First-principles data

## Cd1 Cu2 Se2 Si1 Te2 in #42, missing Si atom, growth conditions giving the lowest defect formation energy
r²SCAN+rVV10 with HSE06 band edges results
charge-state +2 formation energy (EF at the VB maximum): 1.99 eV
charge-state -3 formation energy (EF at the VB maximum): 4.42 eV
charge-state -4 formation energy (EF at the VB maximum): 6.22 eV

## Al1 Be1 La3 S7 in #173, H interstitial, growth conditions giving the lowest defect formation energy
r²SCAN with HSE06 band edges results
charge-state +1 formation energy (EF at the VB maximum): -0.16 eV
charge-state 0 formation energy (EF at the VB maximum): 2.31 eV
charge-state -1 formation energy (EF at the VB maximum): 3.39 eV

## Ba1 O6 Ta2 in #162, substitutional Cl on the O site, growth conditions giving the lowest defect formation energy
r²SCAN with HSE06 band edges results
remark: further charges may be stable
charge-state +1 formation energy (EF at the VB maximum): -2.55 eV

## M-YTaO₄, Ta antisite on the Y site, growth conditions giving the lowest defect formation energy
r²SCAN with HSE06 band edges results
charge-state +2 formation energy (EF at the VB maximum): -6.65 eV
charge-state +1 formation energy (EF at the VB maximum): -2.67 eV
charge-state 0 formation energy (EF at the VB maximum): 2.33 eV
charge-state -1 formation energy (EF at the VB maximum): 7.40 eV
charge-state -3 formation energy (EF at the VB maximum): 18.64 eV
charge-state -4 formation energy (EF at the VB maximum): 23.95 eV

## Mg1 N2 Sn1 in #122, H interstitial, growth conditions giving the lowest defect formation energy
r²SCAN with HSE06 band edges results
charge-state +1 formation energy (EF at the VB maximum): -0.74 eV
charge-state 0 formation energy (EF at the VB maximum): 1.41 eV

## C1 N4 Si2 in #41, N antisite on the Si site, host decomposition products as atomic reservoirs
r²SCAN with HSE06 band edges results
charge-state +1 formation energy (EF at the VB maximum): 5.34 eV
charge-state 0 formation energy (EF at the VB maximum): 6.95 eV
charge-state -1 formation energy (EF at the VB maximum): 9.39 eV
charge-state -2 formation energy (EF at the VB maximum): 12.50 eV
charge-state -3 formation energy (EF at the VB maximum): 16.83 eV

## Bi1 Ga1 Pt2 Zr2 in #122, substitutional Sn on the Bi site, growth conditions giving the lowest defect formation energy
r²SCAN with HSE06 band edges results
charge-state 0 formation energy (EF at the VB maximum): 0.62 eV
charge-state -1 formation energy (EF at the VB maximum): 0.66 eV

## tetragonal zircon BiVO₄ in #141, substitutional Pm on the Bi site, growth conditions giving the lowest defect formation energy
r²SCAN with HSE06 band edges results
charge-state 0 formation energy (EF at the VB maximum): 0.03 eV

## C₂₀H₁₄N₂O₈ in #2, missing O atom, chemical potentials from equilibrium with the compound's decomposition products, position 2i, (x, y, z) = (0.41, 0.41, 0.39)
r²SCAN+rVV10 with HSE06 band edges results
charge-state 0 formation energy (EF at the VB maximum): 0.60 eV

## Sc3Ga5O12 in Ia-3d, Sc on Ga's site, site 16a at 0 0 0, in the growth that favours it most
r²SCAN with HSE06 band edges results
remark: further charges may be stable
charge-state 0 formation energy (EF at the VB maximum): 0.43 eV

## 6H-SiC, Si self-interstitial, growth conditions giving the lowest defect formation energy
r²SCAN with HSE06 band edges results
remark: further charges may be stable
charge-state +4 formation energy (EF at the VB maximum): 2.38 eV
charge-state +3 formation energy (EF at the VB maximum): 4.01 eV
charge-state +2 formation energy (EF at the VB maximum): 4.88 eV
charge-state +1 formation energy (EF at the VB maximum): 7.37 eV
charge-state 0 formation energy (EF at the VB maximum): 9.87 eV

## rhombohedral Al₄C₃, substitutional Be on the Al site, Wyckoff 6c, x = 0, y = 0, z = 0.29, in the chemical potential limit that most favors the defect
r²SCAN with HSE06 band edges results
charge-state 0 formation energy (EF at the VB maximum): 2.01 eV
charge-state -1 formation energy (EF at the VB maximum): 2.10 eV